Simulation summary

Within r2SCAN+rVV10, MgAs2O6 [P42/mnm] is found to have a formation enthalpy of -1.73 eV/atom. LaCu4P2 [P42/mnm] was studied in DFT (LDA), where its crystal density equals 7.59 g cm⁻³ and its electronic DOS g(EF) equals 0.34 per eV per atom.